underdense amorphous InGaZnO$_4$ of density 5.24 g/cm³, In atom (neighbours O at 2.05, 2.08, 2.11, 2.24 and 2.26 Å; nearest metal In at 2.99 Å; 4.43 Å from the defect) at an O vacancy holding one H (charge 0; as H on metal; the missing O was bonded to 2 In and 2 Zn; nearest metals In at 1.8 Å, In at 2.2 Å, Zn at 2.3 Å, Zn at 2.5 Å and Ga at 4.0 Å) / r2SCAN (remark: a learned potential made the glass; this form is never the stable one in HSE06) / net s spin on the atom (in its PAW sphere): 0.002 electrons / net p spin on the atom (in its PAW sphere): 0.002 electrons / net d spin on the atom (in its PAW sphere): 0.001 electrons